Calculated properties

monoclinic O2Zr (P21/c), La at the Zr position paired with N at the O position, charge -1, spin 1/2, on the O site with 4 Zr at a mean 2.21 Å, about C1 symmetry, nucleus: O with 3 Zr at 2.05 to 2.17 Å, 2.85 Å from the atom with the most spin / r2SCAN on HSE06 geometries (remark: this charge is never the stable one; in a test radical the isotropic part was over 25% off the all-electron value) / isotropic ¹⁷O hyperfine coupling a: -8.32 MHz / axial ¹⁷O hyperfine coupling b (A∥ = a + 2b): -5.29 MHz
HfO4Zr (Pc), Al at the Hf position paired with Ta at the Hf position, polar orthorhombic phase, Hf and Zr in alternate (001) planes, charge +1, spin 1/2, about C1 symmetry, nucleus: O with 1 Al at 1.95 Å, 1 Zr at 2.37 Å and 1 Hf at 2.47 Å, with the most spin / PBEsol on HSE06 geometries / isotropic ¹⁷O hyperfine coupling a: -26.7 MHz / axial ¹⁷O hyperfine coupling b (A∥ = a + 2b): -90.1 MHz / quadrupole coupling eQVzz/h of ¹⁷O: -8.88 MHz / net spin on the atom (in its Voronoi cell): 0.603 electrons
α-Al2O3 (R-3c), Ir on Al's site, charge +1, spin 1/2, about C3 symmetry, nucleus: O with 3 Al at 1.85 to 2.01 Å and 1 Ir at 1.97 Å, 1.97 Å from the atom with the most spin, mean of 3 alike / PBEsol on HSE06 geometries / isotropic ¹⁷O hyperfine coupling a: -3.62 MHz / axial ¹⁷O hyperfine coupling b (A∥ = a + 2b): -10.8 MHz / quadrupole coupling eQVzz/h of ¹⁷O: -4.57 MHz / net spin on the atom (in its Voronoi cell): 0.066 electrons
monoclinic HfO2 (P21/c), Al on Hf's site next to Zr on Hf's site, charge 0, spin 1/2, about C1 symmetry, nucleus: O with 3 Hf at 2.02 to 2.16 Å, 2.93 Å from the atom with the most spin / PBEsol on HSE06 geometries (remark: a lower, rearranged state exists) / isotropic ¹⁷O hyperfine coupling a: -2.49 MHz / axial ¹⁷O hyperfine coupling b (A∥ = a + 2b): -6.40 MHz / quadrupole coupling eQVzz/h of ¹⁷O: -0.92 MHz / net spin on the atom (in its Voronoi cell): 0.040 electrons